At the the study of adsorption in BEEF-vdW (on RPBE's structures) level, τ-boride Al3Co20B6 (111) shows a σ_BEEF-vdW(ΔE_ads(O)) of 0.27 eV.
According to the study of adsorption in BEEF-vdW (on RPBE's structures), the (101) surface of SrAg in Pnma has a σ_BEEF-vdW(ΔE_ads(O)) of 0.55 eV, a σ(E_ads) of OOH from the BEEF-vdW ensemble of 0.40 eV and a Bayesian error estimate (BEEF-vdW) for the difference in oxygen and OOH adsorption energies of 0.29 eV.